LaBi2 (C2/m) / isotropic Eliashberg theory in PBEsol, with spin-orbit coupling / Tc (iso. Eliashberg, w/ SOC) 0.1 K
Hf4TaMo7 (R-3m) / isotropic Eliashberg theory in PBEsol, with spin-orbit coupling / Tc (iso. Eliashberg, w/ SOC) 0.0 K